Calculated properties

Formula  Space group  System  experiment  Theory  Remark  Result
PdNiAgIn$_{2}$  #156  -  -  DFT (PBEsol)  -  formation energy from the elements -0.2 eV atom⁻¹
Sn2S3Te  Ima2  Bi substituting for Sn (next to 4 S and 2 Te), 12.5% Bi  -  DFT (PBEsol)  -  a-axis length 7.496 Å; b 10.91 Å; cell length c 7.465 Å; average distance from the dopant site to its 6 nearest neighbors 2.875 Å; relative change in volume per atom 1.213 %
CdIn$_{6}$As$_{4}$Sb$_{3}$  #1  far configuration  -  PET-MAD-S 1.6 (machine-learned potential)  -  E(pair) − E(isolated defects) 0.186 eV
Ge3Si3C2  P3m1  -  -  DFT (PBEsol)  -  average volume per atom 15 Å^3/atom
rocksalt hafnium nitride  -  (001) facet, 11.3 Å thick  HfN (Fm-3m): work function = 3.7 eV  DFT (PBE)  -  work function φ 2.3 eV
C15 ZrZn$_{2}$  #227  yttrium substitutional on zirconium, 1 out of 8  -  DFT (PBEsol)  -  density of states within about 0.4 eV of the Fermi energy 0.939 states/eV per atom
MnCuZn2  P4/mmm  (110) surface, 5.8 Å film  -  DFT-LDA  doubtful: it includes the strain energy of another functional's geometry  γ$_{surf}$ 2.3 J/m²
Hf2ZrCN2  I4/mmm  Ti substituting for Zr, 1 in 5  -  DFT-LDA  -  density of states within about 0.4 eV of the Fermi energy 0.232 states/eV per atom
Cu$_{2}$ScGaO$_{4}$  #164  zinc substitutional on gallium, 1 out of 4  -  PET-OMat-S (machine-learned potential)  -  ΔE$_{sub}$ 1.2 eV
Al$_{3}$Ga$_{5}$Te$_{2}$Se$_{2}$S$_{4}$  -  isolated sheet  -  RPBE  doubtful  IP 5.3 eV
δ-gallium selenide  -  -  GaSe (hexagonal, P63/mmc): electron mass = 1.6 m_e (along c)  GLLB-SC  -  effective mass of electrons 0.14 m0
InGaNAs  #156  (11$\bar{2}$0) facet, 7.5 Å thick  -  DFT (PBE)  -  calculated bandgap energy 0.6 eV
Ni$_{2}$Cu$_{3}$  #12  -  -  DFT (PBEsol)  -  average volume per atom 11 Å^3/atom
lithium bismuthide  #194  neutral vacancy on the lithium sublattice (11-fold site), 24-site supercell  undoped Li3Bi (Fm-3m): band gap = 0.7 eV (thermal gap)  r²SCAN+D3(BJ)  doubtful  calculated largest eigenvalue gap in the neighborhood of the Fermi level 0.874 eV
ZrMoN2  P-6m2  (11-20) surface, 4.4 Å film  -  DFT (PBEsol)  -  γ$_{surf}$ 2.5 J/m²
rocksalt magnesium oxide  -  (001) facet, 8.3 Å thick  MgO (Fm-3m): electron affinity = 0.85 eV  DFT (PBE)  -  electron affinity 1.5 eV
GeSi$_{7}$  #215  neutral vacancy on the silicon sublattice (next to 1 Ge and 3 Si), 32-site supercell  -  DFT (PBEsol)  -  average outward breathing displacement of the defect's nearest neighbours -0.172 Å; max. displacement of host atoms 0.350 Å
PtPdSi  #119  -  -  PET-OMAD-S (machine-learned potential)  doubtful  frequency of the lowest Γ-point optical mode (negative values denote imaginary frequencies) 183.2 cm⁻¹
Pt$_{2}$Bi$_{3}$Sb  #148  (0001) facet, 7.9 Å thick  -  DFT (PBEsol)  -  density of states within about 0.2 eV of the Fermi energy 0.488 states/eV per atom
MnFe$_{2}$CoNi$_{2}$  #10  (001) facet, 18.3 Å thick  -  DFT (PBE)  -  magnetic moment 2.0 Bohr magnetons per atom
PdPb$_{2}$  #140  (101) facet, 4.4 Å thick  -  DFT (PBEsol)  -  mean nearest-neighbour distance 2.785 Å; film thickness (nucleus to nucleus) 3.038 Å; separation of the closest pair of atoms 2.769 Å
AgSb$_{2}$AlTe$_{5}$  #156  zinc substitutional on aluminum, 1 out of 4  -  SevenNet-l3i5 (machine-learned potential)  doubtful: it includes the strain energy of another functional's geometry  ΔE$_{sub}$ 0.3 eV
CoAg  #166  (11$\bar{2}$0) facet, 8.1 Å thick  -  WC  -  density of states within about 0.2 eV of the Fermi energy 1.181 states/eV per atom; DOS spin polarization near E$_{F}$ -68.54 %; largest atomic spin magnetic moment 1.891 μB
hexagonal gallium phosphide  -  (10$\bar{1}$0) facet, 16.6 Å thick  GaP (F-43m): surface energy = 1.5 J/m² (single crystal, (110) face, indentation bend fracture)  PET-OMat-S (machine-learned potential)  -  γ$_{surf}$ 0.6 J/m²
AgInSn  #8  (010) facet, 10.6 Å thick  -  PBE+D3(BJ)  -  calculated bandgap energy 0.0 eV
tantalum dioxide  #141  (110) facet, 4.3 Å thick  -  DFT (r2SCAN)  -  work function φ 3.2 eV
Sr$_{2}$OS  #166  (11$\bar{2}$0) facet, 5.9 Å thick  -  SevenNet-0 (machine-learned potential)  -  γ$_{surf}$ 0.8 J/m²
WSSe  #164  isolated sheet, thickness of 2 layers  -  PBE+D3(BJ)  -  effective mass of electrons 0.58 m0
cesium hexafluorosilicate  #225  (110) facet, 12.5 Å thick  -  DFT (PBEsol)  -  electron affinity 1.2 eV
Y$_{2}$Sc$_{6}$AlInN$_{10}$  #1  -  -  vdW-DF-C09  -  hole effective mass (harmonic mean over directions) 0.504 m0
tetragonal strontium titanate  #140  neutral vacancy on the titanium sublattice, pure-element reservoirs, 30-atom supercell  -  DFT-LDA  doubtful: it includes the strain energy of another functional's geometry  formation energy 15.7 eV
Hg$_{3}$Zn$_{2}$SeTe$_{4}$  #8  (010) facet, 6.7 Å thick  -  DFT-LDA  doubtful: it includes the strain energy of another functional's geometry  γ$_{surf}$ 0.4 J/m²